crystal, symmetry, functional, remark, result
MnPt5, C2/m, r2SCAN, "metallic, and in good metals electrons carry most of the heat", ratio of bulk to shear moduli (K/G) 3.12; longitudinal speed of sound 4.24 km/s; transverse sound velocity 2.01 km/s; vm 2.26 km/s; Debye temperature (ΘD) 272 K; minimum lattice thermal conductivity 0.75 W m⁻¹ K⁻¹
mercury tin fluoride (HgSnF₆), "R3̄, no. 148", r2SCAN, -, me* (DOS) 0.53 m_0; CB effective density of states at 300 K 9.8e+18 cm^-3; gap to the next-higher conduction band 4.91 eV; effective mass (holes) 3.5 m_0; hole density-of-states effective mass 14 m_0; effective density of states in the valence band at 300 K 1.3e+21 cm^-3